Computed values

orthorhombic Cs3Hg4 (Immm, orthorhombic), (107) surface plane
functional: r2SCAN+rVV10
E_surf: 0.25 J/m^2

monoclinic Ca3Si8P14 (P2_1/c, monoclinic)
functional: DFT (r2SCAN)
effective static dielectric constant seen by a point charge: 13.8